Ba(O₂)F [Cm] by DFT (r2SCAN) => m_h at 17° to [001] 1.8 m0, hole effective mass at 17° from the normal to the bc plane 12 m0, hole effective mass along b 15 m0
SrAg₆F₈ [R3̄] by DFT (r2SCAN) => ab-plane hole mass 20 m0, hole effective mass along [001] 47 m0
C₄H₄Li₂O₆ [C222₁] by r2SCAN+rVV10 => hole effective mass along [001] 7.6 m0, hole effective mass along a 13 m0, hole effective mass along b 36 m0
C₃H₉AlCl₃P [P2₁/m] by r2SCAN+rVV10 => hole effective mass along [001] 0.79 m0, hole effective mass along a* 20 m0, hole effective mass along b 22 m0
K₂Zr₂O₅ [Pnna] by DFT (r2SCAN) => hole effective mass along a 12 m0
Cs₃TaF₈ [P6₃mc] by DFT (r2SCAN) => hole effective mass along [001] 4.7 m0
C₂₈H₃₄Cl₄Cu₂N₄O₂ [P1] by r2SCAN+rVV10 => hole effective mass at 23° from [110] 20 m0
Sr6YAl(BO3)6 [R-3] by DFT (r2SCAN) => ab-plane hole mass 22 m0, hole effective mass along [001] 14 m0
TiP₂S₆ [P4₂/m] by DFT (r2SCAN) => ab-plane hole mass 1.7 m0, hole effective mass along [001] 0.38 m0
ZrTiS4 [C2/m] by r2SCAN+rVV10 => hole effective mass along a* 0.28 m0, hole effective mass along b 2.3 m0, hole effective mass along [001] 2.3 m0
RbKAgCl₃ [P2₁/m] by r2SCAN+rVV10 => hole effective mass along b 1.3 m0
K₂Li₂ZrSe₄ [C2/m] by DFT (r2SCAN) => hole effective mass along b 0.31 m0, hole effective mass at 2 degrees from the crystallographic a direction 1.4 m0, effective mass of holes at 2° to the ab-plane normal 37 m0
SrMg₂Bi₂ [P3̄m1] by r2SCAN+rVV10 => ab-plane hole mass 0.42 m0, hole effective mass along [001] 0.48 m0
CeYGeCl₂ [P3m1] by r2SCAN+rVV10 => ab-plane hole mass 34 m0
CmAlH₆ [R3̄m] by DFT (r2SCAN) => ab-plane hole mass 0.68 m0, hole effective mass along [001] 3.0 m0
Rb₃Tl₂Cl₃F₂ [I4/mmm] by r2SCAN+rVV10 => ab-plane hole mass 3.3 m0, hole effective mass along [001] 6.3 m0
RhSnTe [P2₁/c] by DFT (r2SCAN) => hole effective mass at 12° from the normal to the bc plane 0.17 m0, hole mass m_h (⊥ to that direction) 0.48 m0
PtSe₂O₅ [C2/c] by r2SCAN+rVV10 => hole effective mass along [001] 0.34 m0, hole effective mass along b 22 m0
K₃NpSb₂Te₆ [C2/m] by r2SCAN+rVV10 => effective mass of holes at 2° to the ab-plane normal 22 m0, hole effective mass along b 39 m0
CsKPo₂ [P6̄m2] by r2SCAN+rVV10 => ab-plane hole mass 3.0 m0, hole effective mass along [001] 0.76 m0
GdInI [P3̄m1] by r2SCAN+rVV10 => ab-plane hole mass 0.76 m0, hole effective mass along [001] 1.2 m0
KAsP₂O₈ [R3̄] by DFT (r2SCAN) => ab-plane hole mass 4.2 m0, hole effective mass along [001] 2.4 m0
Ba₂CaIn₂O₆ [I4/mmm] by DFT (r2SCAN) => ab-plane hole mass 0.67 m0
GaGeV₈S₁₆ [P4̄m2] by DFT (r2SCAN) => ab-plane hole mass 3.9 m0, hole effective mass along [001] 9.2 m0